Formula, Symmetry, Method, Remark, ΔEf [eV atom⁻¹]
Cd2InPN4, Pmn21, PET-OMat-S (machine-learned potential), -, -0.10
Hf2Zr4Ni3Ru3, I4/mmm, r2SCAN, -, -0.51
KGaSnS₄, "I-4, #82", r2SCAN, -, -0.90
HfGe, "Fm-3m, #225", HSE06, doubtful: it includes the strain energy of another functional's geometry, -0.68
CaTiZnGa, F-43m, MACE-MPA-0 (machine-learned potential), -, -0.13
PtZn₃, "P6₃/mmc, #194", HSE06, -, -0.45
RbKZn₂Sb₂, "P-3m1, #164", HSE06, -, -0.48
VW3CN3, Pmm2, LDA, -, -0.79
Rb₂In₄IClBr₄, "Cmmm, #65", mBEEF, -, -1.17
GaAl₃As₂PSb, "Pm, #6", PBEsol, -, -0.31
Ba2ZnCdSn2, C2/m, PBEsol, -, -0.56
LaAl₂C₂, "P-3m1, #164", r2SCAN, -, -0.40